crystal, space group, system, method, density of states within about 0.2 eV of the Fermi level [states/eV per atom]
titanium molybdenum nitride TiMoN, I41md, +1.6% biaxial strain in the (001) plane, LDA (VWN), 0.832